Compound	Symmetry	Case	Method	Remark	Substitution energy E_sub [eV]
CaGa4O7	C2/c	carbon atom occupying an oxygen lattice site (C_O) (site 1 of 4), 1 in 14	DFT (PBEsol)	-	7.8
ScZr12Zn3	P4/mmm	hafnium atom occupying a zirconium lattice site (Hf_Zr) (site 3 of 5), 1 in 24	DFT (PBEsol)	-	0.1
Mo3ReS4Se4	P3m1	iodine atom occupying a selenium lattice site (I_Se) (site 3 of 4), 1 in 12	TM	doubtful: it includes the strain energy of another functional's geometry	1.6
G-phase Ti6Co7Al16	-	zinc atom occupying a cobalt lattice site (Zn_Co) (site 1 of 2), 1 in 7	AM05	doubtful: it includes the strain energy of another functional's geometry	1.5